Computed values

| formula | space group | system | method | remark | result |
|---|---|---|---|---|---|
| Hf1 Zr2 | P-6m2 | - | vdW-DF3-opt1 | - | mean density of states in a window of roughly ±0.2 eV centred on EF 1.059 states/eV per atom; average Fermi velocity 3.167 10⁵ m/s |
| Ga2B2AsBi3 | C2 | - | LAK | - | mean density of states in a window of roughly ±0.4 eV centred on EF 0.026 states/eV per atom |
| Ag1 I2 Li4 N1 | Immm | - | HSE06 | - | cell volume per atom 21 Å^3/atom |
| Ag2PtPd | P4/mmm | - | MS1 | - | formation energy per atom 0.0 eV per atom |
| Cu4 Ga1 Lu1 | Cmmm | - | PET-OMAD-S (machine-learned potential) | - | cell volume per atom 14 Å^3/atom |
| As2 Bi1 Sb1 | R3m | - | HSE06+D3(BJ) | - | lowest zone-center optical phonon frequency (negative if imaginary) 58.01 cm-1 |
| CsRbAg2Se2 | P4mm | on the lattice of CsRbNa2Se2 | r2SCAN+D3(BJ) | doubtful | static dielectric constant 15 |
| As1 Co1 O4 | C2/m | - | evGW0@PBEsol | - | calculated energy gap 2.9 eV |